Calculated properties

We ran r2SCAN on LaZn$_4$Ga$_3$ (P4/mmm) and found that its reflectivity (450 nm) is 60 %, its reflectivity (550 nm) is 56 %, its reflectivity (633 nm) is 52 % and its reflectivity (650 nm) is 51 %. We ran r2SCAN on Yb3Si5 (P-62m) and found that its reflectivity (450 nm) is 53 %, its reflectivity (550 nm) is 50 %, its reflectivity (633 nm) is 48 % and its reflectivity (650 nm) is 48 %. When Sr2Ir2Sn (C2/c) is calculated with r2SCAN, the reflectivity (450 nm) is 46 %, the reflectivity (550 nm) is 47 %, the reflectivity (633 nm) is 44 % and the reflectivity (650 nm) is 44 %. When La$_2$Ni$_3$OsSi$_4$ (P-4m2) is calculated with r2SCAN, the reflectivity (450 nm) is 47 %, the reflectivity (550 nm) is 49 %, the reflectivity (633 nm) is 49 % and the reflectivity (650 nm) is 49 %.